First-principles data

Zr<sub>3</sub>Fe<sub>8</sub>Sn [R3m] / DFT-r2SCAN / net moment 1.3 μB/atom
PbSc2Te4 [C2/m] / r2SCAN+rVV10 / net moment 0.0 μB/atom
Mg<sub>2</sub>Ti<sub>3</sub>O<sub>8</sub> [P6<sub>3</sub>mc] / r2SCANh / net moment 0.0 μB/atom
Ag3BiTe3 [R-3] / DFT-r2SCAN / net moment 0.0 μB/atom
SmZnSb<sub>2</sub> [C222<sub>1</sub>] / DFT-r2SCAN (remark: 4f moments left out) / net moment 0.0 μB/atom
Fe<sub>5</sub>Ni<sub>3</sub> [Cmmm] / DFT-r2SCAN / net moment 2.1 μB/atom; vs experiment: Fe0.625Ni0.375 (alloy): saturation moment per atom = 1.914 μB (2 K, mean moment, mainly fcc)
Rb2VO3 [Cmce] / r2SCAN+U / net moment 0.0 μB/atom
CaAu2O4 [I41/a] / r2SCAN+U / net moment 0.0 μB/atom
Ga<sub>2</sub>TeSe<sub>2</sub> [Cc] / rev-vdW-DF2 / net moment 0.0 μB/atom
Sc<sub>3</sub>GeN<sub>2</sub> [P6<sub>3</sub>/mmc] / DFT-r2SCAN / net moment 0.0 μB/atom
K<sub>2</sub>NaGaAs<sub>2</sub> [Ibam] / DFT-r2SCAN / net moment 0.0 μB/atom
Hf2NbIn [Cmcm] / r2SCAN+rVV10 / net moment 0.0 μB/atom